| Compound | Case | Functional | Result |
|---|---|---|---|
| gaseous AlH2(nPr)⁻ | doublet, anion of: dihydrido(propyl)aluminium | ωB97X-D3(BJ) | Al–H distance (center to ligand) 1.641 Å; Al–C distance (center to ligand) 2.023 Å; smallest C–Al–H bond angle 110 deg; max. bond angle C-Al-H 111 deg; θ(H–Al–H) 111 deg |
| gaseous AlH2(CF3)⁻ | doublet, anion of: dihydrido(trifluoromethyl)aluminium | ωB97X-D3(BJ) | Al–H distance (center to ligand) 1.625 Å; distance between Al and C 2.083 Å; C–Al–H interatomic angle 106 deg; θ(H–Al–H) 114 deg |